Computed values

With ωB97M-V with measured sublimation enthalpies and rev-vdW-DF2's formation energy of the solid, we obtain for the reaction Co(CO)3(NO)(g) + 4 SiH2I2(g) → CoSi2(s) + 2 SiI4(g) + 3 CO(g) + 4 H2(g) + NO(g) (remark: this method missed its lab check) a reaction enthalpy at 298 K of -1.09 eV. Calculations on the surface reaction CH₃OH* + Cl* ⟶ CH₃O* + HCl* on the Co(0001) slab with r2SCAN+rVV10//rev-vdW-DF2 (remark: the same calculation in rev-vdW-DF2 missed its lab check) yield an activation barrier from the separately adsorbed reactants of 1.34 eV. With HSE06, we obtain for Na incorporated on the Hf sublattice in monoclinic HfO₂ (total magnetic moment 0 μB for q = -1 and 1 μB for q = -2) (remark: one charge is never the lowest (negative U); the carrier changes its orbital on the way; one vibration describes it poorly; from an extrapolated curve; such barriers missed their lab check, and real ones can be far lower) a classical capture barrier from the configuration-coordinate curves (electron capture at charge -1) of 0.06 eV and a Marcus capture barrier (electron capture at charge -1) of 0.00 eV. Calculations on substitutional N solute on the C site at a coherent (111) twin boundary in C (Fd3̄m, No. 227) (net charge +1 e) with r2SCAN (remark: not checked against measurements) yield a segregation energy (on the site nearest the fault plane, negative if bound) of 0.004 eV and a segregation energy (on the lowest site near the fault, negative if bound) of -0.004 eV. Calculations on the reaction ZrOCl₂(g) + e⁻ → ZrCl₂(g) + O⁻(g) with PBE0-D3(BJ)//ωB97X-D3(BJ) (remark: not checked against measurements) yield a thermochemical threshold energy at 0 K of 6.01 eV. With PBEsol, we obtain for the band of the N-C stretch of CH2 bonded to C and N (mixed with the N-C stretch of CH3 bonded to N; skeletal bend at Hf bonded to three N and O; one mode per cell) at the reacting site before the step O-H* + O-Hf(NEtMe)3* → (O)2Hf(NEtMe)2* + HNEtMe (earlier: Hf(NEtMe)4 binds at O-H and loses NEtMe as HNEtMe) on amorphous SiO2 with 4.1 OH per nm² (1.5 nm² cell) (remark: one small patch, and a learned potential made the glass) a mean length of the stretching bonds of 1.455 Å. Calculations on the reaction [C5H7O2]* + WCl5 → Cl* + [C5H7O2]WCl4* at a full inhibitor layer of acetylacetone (enol) (bound by Hacac + OH* → C5H7O2* + H2O; 3.6 per nm²), less one molecule per cell, on amorphous Al2O3 with 7.2 OH per nm² (1.11 nm² cell) with HSE06-D3(BJ)//r2SCAN+rVV10 (remark: not checked against measurements; a surface atom is drawn up, over an unknown barrier; includes a rearrangement of the surface; one patch of a glass that a learned potential made; the slab has a lower form) yield a reaction energy (from the separated reactants to the adsorbed products) of -1.49 eV. Calculations on interstitial Zn in alpha-Ge (neutral point defects, number density 1·10²⁰ cm⁻³) with HSE06 (partly with r2SCAN force constants) + T-matrix and Boltzmann transport (remark: the same calculation in r2SCAN missed its lab check; from a small supercell, whose images affect the defect strongly) yield a reduction of the lattice thermal conductivity at 300 K of 39 % and an added thermal resistivity at 300 K of 9.6 m K/kW. Calculations on an In atom (neighbours O at 2.11, 2.14, 2.15, 2.21 and 2.48 Å; nearest metal Zn at 3.04 Å; 2.09 Å from the defect) at an O vacancy (charge +1; the missing O was bonded to 3 In and 1 Zn; nearest metals Zn at 1.8 Å, In at 2.1 Å, In at 2.2 Å, In at 2.8 Å and Zn at 3.0 Å) in a-In–Ga–Zn–O with cation ratio In:Ga:Zn = 5:1:3 with LAK on r2SCAN geometries (remark: not checked against measurements; a learned potential made the glass; it may ionize in a larger cell; the isotropic part lacks core polarization; this form is never the stable one in HSE06) yield an isotropic ¹¹⁵In hyperfine coupling of 1436 MHz, a principal ¹¹⁵In hyperfine value (smallest in size) of 1395 MHz, a principal ¹¹⁵In hyperfine value (middle in size) of 1397 MHz and a principal ¹¹⁵In hyperfine value (largest in size) of 1516 MHz. Calculations on Co incorporated on the Ni sublattice in NiSi (Pnma, No. 62) with r2SCAN yield a relaxation volume (192-site supercell) of -1.0 Å³, a distance from the defect atom to the nearest Si atom of 2.24 Å and a Bader charge of the Co defect atom of -0.60 e. Calculations on an O atom (bonded to H and C, and to Ir of the surface) of intact adsorbed MeOH on bare Ir(111) (coverage 0.98 per nm²) with r2SCAN ΔSCF on r2SCAN+rVV10 geometries yield a core-level O 1s binding energy (from the Fermi level, calibrated to one measured line) of 532.93 eV. Calculations on gaseous GeH2(NH3) (name: amminedihydridogermanium) with ωB97M-V//ωB97X-D3(BJ) yield a Ge 4p share of the extra electron's orbital in the fragmented anion of 98 % and a root-mean-square radius of the extra electron's orbital in the fragmented anion of 2.0 Å. Calculations on Li₂CdGe (Fm3̄m, No. 225) (r2SCAN-relaxed structure) with PBEsol + Boltzmann transport with a constant mean free path (remark: the same calculation in r2SCAN missed its lab check; the lattice has imaginary phonons at 295 K in one or more functionals; the mean Hall coefficient's sign depends on the scattering that is assumed) yield an ordinary weak-field Hall coefficient at 295 K (negative if electron-like) of 1.03 ×10⁻¹⁰ m³/C. Calculations on adsorbed Co cluster of size n = 4 on Rh(111) (most favorable lying-down configuration) with PBEsol yield a shortest Co-Co distance within the cluster of 2.34 Å, a shortest distance to a surface Rh atom of 2.39 Å, a net Bader charge on the cluster of 0.76 e, a net Hirshfeld spin moment on the cluster of 8.1 μB and an adhesion energy against the free cluster frozen in this shape (positive if bound) of 10.53 eV. Calculations on the gas-phase ligand exchange Rh(Me-amd)(CO)2 + AlH3 → RhH(CO)2 + AlH2(Me-amd) (Me-amd: N,N'-dimethylacetamidinate) with r2SCAN-D4 on a saddle from the learned potential OrbMol-v2 (remark: not checked against measurements; DFT didn't confirm this saddle) yield a transition-state electronic energy relative to the separated reactants (singlet path, step 2 of 2) of -173.0 kJ/mol. Calculations on an O atom (bonded to 1 In and 2 Ga at 1.86 to 2.17 Å) in InGaZnO₄ in a low-density amorphous state at 5.24 g/cm³ (sample 3, generated by quenching, no defect introduced) with r2SCAN with semicore states (remark: such values missed their lab check; a learned potential made the glass) yield a quadrupole coupling C_Q of ¹⁷O of 2.94 MHz.